Simulation summary

Crystal  Space group  System  Method  Remark  Bulk elastic modulus [GPa]
OsGa$_{2}$  Fddd  -  GGA-PBEsol  -  204
Nb$_{4}$HgAlC$_{2}$  P-6m2  -  PET-OMat-S (machine-learned potential)  -  157
Rb$_{2}$PdH$_{6}$  Fm-3m  -  HSE  -  14
SnGeSi3  C2/m  -  GFN1-xTB (tight binding)  -  77
W$_{2}$Ir$_{3}$Ru$_{3}$  P-3m1  -  MACE-MPA-0 (machine-learned potential)  -  384
Be2Si2P3As  C2  -  GGA-PBEsol  -  94
WRe$_{4}$Al  F-43m  -  GGA-PBEsol  -  295
Pb$_{2}$AlNbO$_{6}$  Fm-3m  -  HSE  -  189
CsHBr$_{2}$  I4/mcm  -  WC  -  12
CoNi$_{4}$Au$_{3}$  Cmmm  -  PET-OMat-S (machine-learned potential)  -  170
Sc2TaNbO8  P2  -  MACE-MPA-0+D3(BJ) (machine-learned potential)  -  166
cubic Ba₂NbIrO₆  Fm-3m  -  r²SCAN  -  186
CrMn2Co  Fm-3m  -  MEAM (force field)  -  166
La$_{2}$YBiO$_{4}$Te$_{2}$  Amm2  -  r²SCAN  -  76
AuAg$_{4}$  I4/m  -  r²SCAN  -  112
ZrPtSi  P63mc  -  PET-OMat-S (machine-learned potential)  -  159
CrP2  P-6m2  -  SevenNet-l3i5 (machine-learned potential)  -  170
Fe$_{6}$GaTl  P4/mmm  -  r²SCAN  -  137
CaNbVO$_{6}$  P-1  P-1 order with 67% unlike pairs  MACE-MPA-0 (machine-learned potential)  -  84
Cu3Co4Ni5  Pmm2  -  PET-OMat-S (machine-learned potential)  -  185
Ni$_{3}$Sn$_{2}$Sb  Cmcm  -  PET-OMat-S (machine-learned potential)  -  114
Ti$_{2}$FeIr$_{2}$PdZn$_{2}$  P-4m2  -  HSE  -  214
Ti$_{6}$N$_{6}$TeS$_{2}$  P-31m  -  GGA-PBEsol  -  163
NaAgI$_{6}$  P-1  -  HSE  -  5
Pd$_{3}$CuO  Pm-3m  -  BEEF-vdW  -  119
MgSc$_{3}$Se  Cmmm  -  MACE-MPA-0 (machine-learned potential)  -  59
Co$_{3}$PtAl$_{4}$  Pmmm  -  HSE  -  201
SrCa2In2As4  P1  P1 order  PET-OMAD-S (machine-learned potential)  -  32
Fe3GaZn2  P4/mmm  -  LDA  doubtful: it relaxed to a cell whose proportions differ from the given one's by over 8%  197
SrCu  P6$_{3}$/mmc  -  PET-OMAD-S (machine-learned potential)  -  24
Lu$_{2}$InSi$_{2}$  Immm  -  PET-OMat-S (machine-learned potential)  -  81
Zr$_{2}$SiGeO$_{8}$  I-4m2  -  GGA-PBEsol  -  212